B at the Σ5 (310)[001] symmetric tilt grain boundary in fcc Rh, interstitial, 4.38 solute atoms per nm²; r2SCAN + Landauer transport (remark: this method missed its lab check on pure metals' clean boundaries; may not be converged); solute contribution to the specific grain boundary resistance: 0.022 fΩ m²; areal resistance: 0.546 fΩ m²; mean electron reflectivity: 56.4 %; area-normalised Landauer conductance, G/A: 1.032 ×10¹⁵ S/m²